DFT results

PBEsol gives the In_Au defect (next to 8 Au and 2 Zn) in BaAu₁₁Zn [C2/m] (4.55% In) a density of states within about 0.4 eV of the Fermi level of 0.285 states/eV per atom.
PBEsol gives the TaNbCo (110) surface [Fmmm] (4.3 Å film) a surface energy of 2.86 J/m2.
optB88-vdW gives La₅Ru₂ [P-1] a density of states within about 0.4 eV of the Fermi level of 0.953 states/eV per atom.
r²SCAN+D3(BJ) predicts that In₄CdGa₁₁Se₁₂S₄ [R3m] has a calculated widest gap near the Fermi level of 0.933 eV and a calculated gap between filled and empty levels of 0.000 eV.